Calculated properties

Formula & Space group & Case & Theory & Highest power factor over relaxation time (300 K) [×10¹⁰ W/(m K² s)] & Highest power factor over relaxation time (600 K) [×10¹⁰ W/(m K² s)] & Highest power factor over relaxation time (900 K) [×10¹⁰ W/(m K² s)] \\
\hline
trigonal Bi$_{2}$Ca$_{2}$Ba & No. 164 & electrons in the conduction band & HSE06+SOC & 13 & 34 & 53 \\